Computed values

A surface Cu atom (bonded to H and 8 Cu, and to Si of the adsorbate; 0.1 Å above the adsorbate-free surface's top heavy atom; one of 3 alike) beside reacted trisilylamine (split into H8NSi3 (on Cu) and H (on Cu)) on clean Cu(100) (adsorbed at an areal density of 0.99/nm²) was studied in RPBE ΔSCF on r2SCAN+rVV10 geometries (remark: its lab check passed, but had no case like this; other products may be lower), where its core-level Cu 2p3/2 binding energy (from the Fermi level, calibrated to one measured line) equals 933.00 eV and its core-level Cu 2p3/2 binding-energy shift (relative to the substrate's own line) equals 0.19 eV.